Computed values

The reaction MoCl5 → MoCl4* + Cl* at a full inhibitor layer of (dimethylamino)trimethylsilane (bound by SiMe3(NMe2) → SiC5H14N* + ½ H2; 2.0 per nm²), less one molecule per cell, on Cu(100) (clean surface) (1.01 nm² periodic slab, gas held at 10 Pa) was studied in transition-state theory on rev-vdW-DF2//r2SCAN+rVV10 (remark: not checked against measurements; with estimated vibrations), where its Arrhenius activation energy of the reaction from the adsorbed state (400 °C) equals 0.38 eV, its log10 of the rate constant of the reaction from the adsorbed state in s⁻¹ (400 °C) equals 10.4, its log10 of the reverse rate constant in s⁻¹ (400 °C) equals 11.0 and its log10 of the forward rate per site in s⁻¹, ignoring the reverse reaction (400 °C) equals 4.1.
Within transition-state theory on optB88-vdW//r2SCAN+rVV10, the reaction Ru(dmpd)2 → C14H21Ru* + H* (by C-H scission; Ru(dmpd)2 = bis(2,4-dimethylpentadienyl)ruthenium) at a full inhibitor layer of (dimethylamino)trimethylsilane (bound by SiMe3(NMe2) → SiC5H14N* + ½ H2; 1.9 per nm²) on Ru(0001) (clean surface) (1.57 nm² periodic slab, gas held at 10 Pa) (remark: not checked against measurements; an unconfirmed saddle; the inhibitors move aside, over an unknown barrier; with estimated vibrations) is found to have a Arrhenius activation energy of the reaction from the adsorbed state (250 °C) of 1.30 eV and a log10 of the rate constant of the reaction from the adsorbed state in s⁻¹ (250 °C) of -0.1.
Tris(cyclopentadienyl)lanthanum adsorbed on a full inhibitor layer of (dimethylamino)trimethylsilane (bound by SiMe3(NMe2) + H* → SiC3H9* + C2H7N; 2.8 per nm²), less one molecule per cell, on non-crystalline SiO2 with 4.1 surface OH groups per square nanometer (cell footprint 1.45 nm²) was studied in transition-state theory on optB88-vdW//r2SCAN+rVV10 (remark: not checked against measurements; one patch of a glass that a learned potential made; the slab has a lower form; with estimated vibrations), where its Arrhenius activation energy of molecular desorption (250 °C) equals 1.17 eV, its log10 of the rate constant of molecular desorption in s⁻¹ (150 °C) equals 3.6, its log10 of the rate constant of molecular desorption in s⁻¹ (250 °C) equals 6.3 and its log10 of the rate constant of molecular desorption in s⁻¹ (350 °C) equals 8.1.
Within transition-state theory on r2SCAN+rVV10, dicobalt hexacarbonyl tert-butylacetylene adsorbed on a full inhibitor layer of aniline (bound by aniline → C6H6N* + ½ H2; 4.5 per nm²), less one molecule per cell, on TiN (100), bare (1.78 nm² periodic slab, gas held at 10 Pa) (remark: not checked against measurements; with estimated vibrations) is found to have a log10 of the equilibrium fractional coverage by the intact molecule, ignoring reactions (250 °C) of -7.6.
The reaction [C4H9S]* + Mo(NtBu)2(NMe2)2 → NMe2* + [C4H9S]Mo(NtBu)2(NMe2) (Mo(NtBu)2(NMe2)2 = bis(tert-butylimido)bis(dimethylamido)molybdenum) at a full inhibitor layer of butanethiol (bound by BuSH → C4H9S* + ½ H2; 6.1 per nm²), less one molecule per cell, on bare W(110) (1.48 nm² cell) was studied in optB88-vdW//r2SCAN+rVV10 (remark: not checked against measurements; from a constrained structure, not a true saddle; the reference layer relaxed to a lower form), where its transition-state energy (relative to the separated reactants) equals 6.52 eV and its activation barrier (from the adsorbed state) equals 7.57 eV.
Within transition-state theory on r2SCAN+rVV10, the reaction [C4H10O3Si]H* + HfCl4 → [C4H10O3Si]HfCl3* + HCl at a full inhibitor layer of butyltrihydroxysilane (bound by Si(nBu)(OH)3 + OH* → SiC4H11O3* + H2O; 4.2 per nm²), less one molecule per cell, on amorphous HfO2 with 6.7 OH per nm² (1.19 nm² cell, gas at 10 Pa) (remark: not checked against measurements; an unconfirmed saddle; one patch of a glass that a learned potential made; the reference layer relaxed to a lower form; with estimated vibrations) is found to have a log10 of the prefactor of the reaction from the adsorbed state in s⁻¹ (250 °C) of 13.1 and a log10 of the rate constant of the reaction from the adsorbed state in s⁻¹ (250 °C) of 0.6.